Computed values

Calculations on the point defect Nb_{Sc} (3-fold site) in Sc3C2Sb [P6_3/mmc] (substituted fraction x = 1/18) with PET-MAD-S 1.6 (machine-learned potential) yield a substitutional energy of -0.62 eV.
With r2SCAN-L, we obtain for Hf2ZrSnSe8 [P2/m] an average DOS within approximately ±0.4 eV of the Fermi level of 0.193 states/eV per atom.
With optB88-vdW, we obtain for Ge7SbSSe6Te [P1] (two widely spaced dopants) (remark: doubtful: it includes the strain energy of another functional's geometry) an energy change ΔE on forming the pair from isolated defects of -0.033 eV.
With SOGGA, we obtain for La2TiRh4Si3 [C222] an average DOS within approximately ±0.4 eV of the Fermi level of 0.695 states/eV per atom.
With HISS, we obtain for Sc4NiCu3 [P4/mmm] a theoretical band gap of 0.00 eV.
With r2SCAN+SOC, we obtain for a neutral Nb-on-Mo antisite (site 2 of 5) in Nb3Mo5CN7 [Pm] (32-atom cell, from the pure elements) (remark: doubtful: it includes the strain energy of another functional's geometry) a ΔEf of -1.36 eV.
Calculations on the neutral point defect Va_{Au} in CaAuZn3 [C2/c] (relative to the pure elements, supercell of 30 atoms) with optB88-vdW (remark: doubtful: it includes the strain energy of another functional's geometry) yield a ΔEf of 1.46 eV.
With vdW-DF-cx, we obtain for the (001) surface of Sr8N4O [F-43m] (5.4 Å film) a workfunction of 0.77 eV.
Calculations on the point defect Sn_{Al} (next to 8 Al and 4 Zr) in ZrTi2Al5 [I4/mmm] (substituted fraction x = 1/25) with r2SCAN+SOC yield a substitutional energy of 0.74 eV.
Calculations on the (100) facet of BaAgGa3 [I4mm] (6.7 Å thick film) with HSE06 hybrid DFT yield a theoretical band gap of 0.00 eV.
Calculations on H-type La2Si2O7 [P-1] with HSE06 hybrid DFT yield a theoretical maximum bandgap in the neighbourhood of the Fermi energy of 6.773 eV and a theoretical ε(lowest unoccupied) − ε(highest occupied) of 6.773 eV.
With PET-OMat-S (machine-learned potential), we obtain for the neutral point defect Co_{Hf} in YHfCo4 [F-43m] (relative to the pure elements, supercell of 24 atoms) a ΔEf of 1.14 eV.
With r2SCAN meta-GGA, we obtain for a neutral W vacancy in TaNbW2S8 [P-6m2] (48-atom cell, from the pure elements) (remark: doubtful: it includes the strain energy of another functional's geometry) a ΔEf of 6.33 eV.
With AM05, we obtain for Hf2NbZr3GeSi2 [Amm2] an average DOS within approximately ±0.4 eV of the Fermi level of 0.498 states/eV per atom.
Calculations on the (110) facet of Sc2CuSe [Cmcm] (10.8 Å thick film) with DFT (PBEsol) yield an average DOS within approximately ±0.2 eV of the Fermi level of 0.838 states/eV per atom.
Calculations on the neutral point defect Va_{Mo} (14-fold site) in Nb3WMo4 [P4/mmm] (relative to the pure elements, supercell of 32 atoms) with r2SCAN+SOC (remark: doubtful: it includes the strain energy of another functional's geometry) yield a ΔEf of 3.80 eV.
With AM05, we obtain for La4PtSeTeS [Imma] an average DOS within approximately ±0.4 eV of the Fermi level of 0.692 states/eV per atom.
Calculations on TaMo2C2 [P4/mbm] with rev-vdW-DF2 yield an average DOS within approximately ±0.4 eV of the Fermi level of 0.576 states/eV per atom.
With r2SCAN meta-GGA, we obtain for the point defect Hf_{Ru} in RuAl2 [I4/mmm] (substituted fraction x = 1/9) a substitutional energy of 3.57 eV.
With DFT-LDA, we obtain for the neutral point defect Va_{Se} in Sc4SeS3 [Cmmm] (32-atom simulation cell) an average DOS within approximately ±0.4 eV of the Fermi level of 0.521 states/eV per atom.
Calculations on IrCu [C2/m] with r2SCAN+SOC yield an average DOS within approximately ±0.2 eV of the Fermi level of 0.988 states/eV per atom.
Calculations on Bi substituting for Sb (site 3 of 4) in HgGa4Sb4Te [R3m] (1 in 16) with HSE06 hybrid DFT yield a theoretical maximum bandgap in the neighbourhood of the Fermi energy of 0.396 eV and a theoretical ε(lowest unoccupied) − ε(highest occupied) of 0.396 eV.
Calculations on VMo2 [C2/m] with PET-MAD-S 1.6 (machine-learned potential) yield a G_VRH of 87.36 GPa, a Young's modulus E in the Hill approximation of 227.0 GPa, a Poisson's ratio from the Hill-averaged bulk and shear moduli of 0.299, an aggregate compressional wave velocity VP of 5.809 km/s, a shear sound speed (polycrystalline) of 3.110 km/s and a Debye temperature derived from elastic moduli of 420.4 K.
Calculations on the neutral point defect Va_{C} (next to 3 Ta and 3 W) in Ta5W2VC8 [Cm] (relative to the pure elements, supercell of 48 atoms) with PET-MAD-S 1.6 (machine-learned potential) yield a ΔEf of -0.29 eV.